DFT results

Task: estimate the DFT-LDA result for a slab cut parallel to the (10-10) plane of AuCoSn4 (thickness ≈ 8 Å, indexed as {211} in the underlying cubic cell, Bi substituted for the outermost Sn).
Answer: calculated E_gap 0.00 eV

Task: estimate the HSE06 hybrid DFT result for the (100) facet of rubidium tetrachlorochromate(II) (Rb2CrCl4) (I4/mmm, no. 139) (film 7.4 angstroms in thickness).
Answer: net magnetic moment μ 0.57 μB/atom

Task: estimate the GGA-PBEsol result for O_i⁰ in LaPt4Si4Th (C2/m, no. 12) (periodic cell with 30 atoms).
Answer: electronic density of states near the Fermi level (within about 0.4 eV) 0.473 states/eV per atom

Task: estimate the vdW-DF-C09 result for GaAl5P3As3 (Pm).
Answer: calculated widest gap in the density of states around E_F 1.320 eV and calculated HOMO-LUMO gap 1.320 eV